Calculated properties

r2SCAN+U run on MgMnP2O7 (P-1) finished: elastic constant C24 = -27.7 GPa, elastic constant C25 = 5.5 GPa, elastic constant C26 = -10.5 GPa, elastic constant C34 = -45.4 GPa, elastic constant C35 = 14.2 GPa, elastic constant C36 = -17.8 GPa
DFT (r2SCAN) run on VMn₂S₄ (P-1, No. 2) finished: elastic constant C44 = 56.4 GPa, elastic constant C55 = 41.2 GPa, elastic constant C66 = 42.8 GPa, elastic constant C14 = -2.1 GPa, elastic constant C15 = 19.9 GPa, elastic constant C16 = -12.1 GPa